Computed values

Ag5Sn2 in C2/c by r²SCAN -> n(Ag 4d) per atom summed over filled states 9.8, normalized first moment of the occupied Ag 4d projected density of states about E$_{F}$ -5.10 eV, n(Sn 5s) per atom summed over filled states 1.7, normalized first moment of the occupied Sn 5s projected density of states about E$_{F}$ -7.31 eV, n(Sn 5p) per atom summed over filled states 3.0, normalized first moment of the occupied Sn 5p projected density of states about E$_{F}$ -3.46 eV